DFT results

Within r2SCAN meta-GGA, Au1 C2 Cs1 (P4₂/mmc) is found to have a mean high-frequency relative permittivity of 3.634, a long-wavelength refractive index n_∞ averaged over polarisation directions of 1.906 and a Δn (n_e − n_o) of -0.391.
Al2 O5 Sn1 (Cmcm) (at the lattice parameters of Al₂TiO₅) was studied in HSE06 hybrid DFT, where its calculated energy gap equals 5.49 eV.
Within HSE06 hybrid DFT, ZrPdZnIn (Imm2) is found to have a DOS near E_F (about ±0.4 eV) of 0.304 states/eV per atom.
Within r2SCAN meta-GGA, Cu1 Ir2 Y2 (Immm) (ε_[010] = -1.5%, uniaxial) is found to have a lattice parameter a of 4.226 Å, a unit-cell parameter b of 5.590 Å, a c of 8.225 Å, a calculated density of 10.70 g/cm^3, a mean distance to the closest neighbouring atom of 2.691 Å and a minimum distance from Y to its nearest neighbors of 2.856 Å.
Within HSE06 hybrid DFT, Sn1 Y1 Zr1 (P4/nmm) is found to have a volume per atom of 26.2 A^3/atom.
Within r2SCAN meta-GGA, Hf1 O8 Si1 Zr2 (P4̄2m) is found to have a volume per atom of 10.5 A^3/atom.
ordered Hf₀.₂₅Zr₀.₂₅Ti₀.₅N (Pmmm) was studied in DFT (PBEsol), where its B_0 equals 280 GPa.
Within HSE06 hybrid DFT, Ag2 Br6 In1 Sc1 (R3) is found to have a calculated min. direct gap of 3.252 eV.
Hf1 In3 N4 (Pm3̄m) (ε_biax = -0.8% in the (110) plane) was studied in HSE06 hybrid DFT, where its calculated energy gap equals 0.00 eV.
Within PET-OMat-S (machine-learned potential), CaNiSiGe2 (I4mm) is found to have an isotropic shear modulus μ (Hill approximation) of 34.33 GPa, an aggregate Young's modulus Y (VRH) of 90.65 GPa, a single-crystal elastic constant C11 of 112.4 GPa, a single-crystal elastic constant C12 of 69.58 GPa, a single-crystal elastic constant C13 of 64.04 GPa and a single-crystal elastic constant C33 of 138.4 GPa.
Ge2 Pd1 Pt7 (Cm) was studied in DFT (PBEsol), where its volume per atom equals 15.8 A^3/atom.
ordered Cd₀.₇₅Hg₀.₂₅S₀.₂₅Te₀.₇₅ (Pm) (at a pressure of 1.5 GPa) was studied in optB86b-vdW (remark: doubtful: the gap is so narrow that the bands may be crossed or inverted), where its calculated min. direct gap equals 0.069 eV.
Within MACE-MPA-0 (machine-learned potential), Al2 As5 Ga2 In2 Sb1 (P1) is found to have a volume per atom of 26.4 A^3/atom.
Within DFT (PBEsol), Al2 In1 N6 Sc2 Y1 (Cm) is found to have a conduction-band effective mass of 0.42 m₀.
Fe3 Mn1 Ta2 (R3̄m) was studied in HSEsol, where its magnetization M equals 1.50 Bohr magnetons per atom.
Within r2SCAN meta-GGA, Au3 Ba2 Pb1 (Pmm2) is found to have a formation energy per atom of -0.73 eV per atom.